Calculated properties

crystal, case, method, remark, mean effective coordination number of Si, mean bond length of Si [Å], mean Bader charge of Si [e], mean change in the bond vectors far from the dopants [Å]
a free-standing (111) film of 6 cation layers cut from monoclinic (P21/c) HfO2, "bare, doped with 1 Si for Hf per 49 Å² cell, dopants in the middle layers", r2SCAN+rVV10, not checked against measurements, 5.3, 1.822, 3.20, 0.05
unsupported (-111) nanosheet comprising 6 cationic layers of m-Hf0.5Zr0.5O2 (P21/c), "Hf and Zr in alternate planes, with 2 H2O taken up on each face, doped with 1 Si for Hf per 44 Å² cell, dopants in the outermost cation layer at the face with the higher vacuum level before doping", r2SCAN+rVV10, not checked against measurements; includes a lasting rearrangement of the host, 4.8, 1.723, 3.23, 0.01